With r²SCAN, we obtain for CoPt₄ in I4/mmm a K0 of 254 GPa.